Calculated properties

1. Li$_{7}$Cu (Pmmm): DFT (LDA) density of electronic states g(E) within roughly 0.2 eV on either side of the Fermi level 0.428 states/eV per atom
2. Cu5Zn4In (P4/mmm), -0.8% uniaxial strain along [110]: MACE-MPA-0 (machine-learned potential) cell volume per atom 13.8 Å^3/atom